Simulation summary

C8H8AgF3N4O3S (space group P-1) | r²SCAN+rVV10 | mean Bader charge (F): -0.68 e
BiPdIn2S6 (space group P21/m) | r²SCAN+rVV10 | mean Bader charge (Bi): 1.35 e | mean Bader charge (Pd): 0.51 e | mean Bader charge (In): 1.42 e | mean Bader charge (S): -0.78 e